compound & symmetry & case & functional & remark & result \\
\hline
yttrium tantalate (YTaO$_4$) & I$\bar{4}$m2, No. 119 & (1 0 0) surface plane, 6.0 Å film & DFT-PBE & - & average nearest-neighbor distance 1.984 Å; film thickness measured between the outermost atomic centers 5.348 Å; minimum distance between any two atoms 1.848 Å \\
(11$\bar{2}$0) ZnCdSSe surface & P3m1, No. 156 & 4.1 Å film & DFT-PBE & - & average nearest-neighbor distance 2.366 Å; film thickness measured between the outermost atomic centers 2.823 Å; minimum distance between any two atoms 2.272 Å \\
HfSnO4 & Cmmm & (010) surface, 3.4 Å film & DFT-PBEsol & - & average nearest-neighbor distance 2.039 Å; film thickness measured between the outermost atomic centers 2.580 Å; minimum distance between any two atoms 2.024 Å \\
(1 0 0) PtTiSiGe surface & Pmn2$_1$, No. 31 & 3.7 Å film & DFT-PBE & - & average nearest-neighbor distance 2.429 Å; film thickness measured between the outermost atomic centers 2.204 Å; minimum distance between any two atoms 2.341 Å \\
Mo3Se2S4 & P1 & sheet, 1 layer & PBE+D3(BJ) & - & average nearest-neighbor distance 2.429 Å; thickness excluding van der Waals radii 3.465 Å; a-axis lattice constant 5.528 Å \\
(0 1 0) Ni$_2$Pd$_3$PtSi$_3$ surface & Amm2, No. 38 & 10.6 Å film & DFT-PBEsol & - & average nearest-neighbor distance 2.333 Å; film thickness measured between the outermost atomic centers 9.357 Å; minimum distance between any two atoms 2.272 Å \\
Ge2SSe & P21/m & sheet, 1 layer & rev-vdW-DF2 & - & average nearest-neighbor distance 2.468 Å; thickness excluding van der Waals radii 2.504 Å; a-axis lattice constant 3.829 Å; cell length b 4.292 Å \\
AuCu3-type YIn3 & Pm-3m & (111) surface, 5.3 Å film & DFT (r2SCAN) & - & average nearest-neighbor distance 3.039 Å; film thickness measured between the outermost atomic centers 2.902 Å; minimum distance between any two atoms 3.012 Å \\
Sn$_3$ZrO$_8$ & I$\bar{4}$2m, No. 121 & - & DFT-PBE & doubtful & average nearest-neighbor distance 2.041 Å; a-axis lattice constant 5.106 Å \\
WSeS & C2/m & sheet, 2 layers & PBE+D3(BJ) & - & average nearest-neighbor distance 2.448 Å; thickness excluding van der Waals radii 9.746 Å; average interlayer distance d 6.282 Å \\
(11$\bar{2}$0) AgGdS$_2$ surface & R3m, No. 160 & 8.8 Å film & DFT-PBE & - & average nearest-neighbor distance 2.516 Å; film thickness measured between the outermost atomic centers 7.154 Å; minimum distance between any two atoms 2.424 Å \\
ZnCuAgPt & - & (110)-oriented film, about 9 Å thick (on the ordered crystal's own axes), with Pd for the outermost Ag & DFT-PBEsol & - & average nearest-neighbor distance 2.590 Å; thickness excluding van der Waals radii 6.928 Å; d$_{NN}$ between a substituted site and the rest of the film 2.588 Å \\
copper iron selenide (CuFeSe$_2$) & P3m1, No. 156 & (11$\bar{2}$0) surface plane, 3.9 Å film & DFT-PBE & doubtful & average nearest-neighbor distance 2.337 Å; film thickness measured between the outermost atomic centers 2.598 Å; minimum distance between any two atoms 2.326 Å \\
(0 1 0) Al$_2$GaLa$_2$As surface & Imm2, No. 44 & 6.5 Å film & DFT-PBEsol & - & average nearest-neighbor distance 2.701 Å; film thickness measured between the outermost atomic centers 4.700 Å; minimum distance between any two atoms 2.400 Å \\
(1 1 0) rutile hafnium oxide surface & - & 13.5 Å film & DFT (LDA) & - & average nearest-neighbor distance 1.992 Å; film thickness measured between the outermost atomic centers 12.96 Å; minimum distance between any two atoms 1.926 Å \\
(11$\bar{2}$0) hexagonal tungsten mononitride surface & P$\bar{6}$m2, No. 187 & 11.5 Å film & DFT-PBE & - & average nearest-neighbor distance 2.151 Å; film thickness measured between the outermost atomic centers 9.907 Å; minimum distance between any two atoms 2.101 Å \\
(11$\bar{2}$0) CrScC$_2$ surface & P6$_3$/mmc, No. 194 & 6.5 Å film & DFT-PBE & doubtful & average nearest-neighbor distance 1.841 Å; film thickness measured between the outermost atomic centers 4.836 Å; minimum distance between any two atoms 1.451 Å \\
(1 0 1) TlCu$_2$Te$_2$ surface & I4/mmm, No. 139 & 7.8 Å film & DFT-PBE & - & average nearest-neighbor distance 2.680 Å; film thickness measured between the outermost atomic centers 7.121 Å; minimum distance between any two atoms 2.519 Å \\
(0 0 1) Al$_2$Cu$_3$ surface & C2/m, No. 12 & 5.2 Å film & DFT-PBEsol & - & average nearest-neighbor distance 2.425 Å; film thickness measured between the outermost atomic centers 3.498 Å; minimum distance between any two atoms 2.425 Å \\
(10$\bar{1}$0) wurtzite gallium nitride surface & - & 8.3 Å film & DFT-PBEsol & - & average nearest-neighbor distance 1.874 Å; film thickness measured between the outermost atomic centers 6.397 Å; minimum distance between any two atoms 1.813 Å \\
Cs2SnI6 & Fm-3m & (111) surface, 7.0 Å film & DFT-PBE & - & average nearest-neighbor distance 3.155 Å; film thickness measured between the outermost atomic centers 3.377 Å; minimum distance between any two atoms 2.916 Å \\
(11$\bar{2}$0) AlTaTiC surface & P$\bar{3}$m1, No. 164 & 6.2 Å film & DFT-PBE & - & average nearest-neighbor distance 2.230 Å; film thickness measured between the outermost atomic centers 4.618 Å; minimum distance between any two atoms 1.987 Å \\
zirconium silicate (ZrSiO$_4$) & F$\bar{4}$3m, No. 216 & (1 1 0) surface plane, 11.7 Å film & DFT-PBEsol & - & average nearest-neighbor distance 1.674 Å; film thickness measured between the outermost atomic centers 11.03 Å; minimum distance between any two atoms 1.543 Å \\
(1 0 0) SnPbSTe surface & Pmmn, No. 59 & 4.4 Å film & DFT (r2SCAN) & - & average nearest-neighbor distance 2.725 Å; film thickness measured between the outermost atomic centers 2.037 Å; minimum distance between any two atoms 2.614 Å \\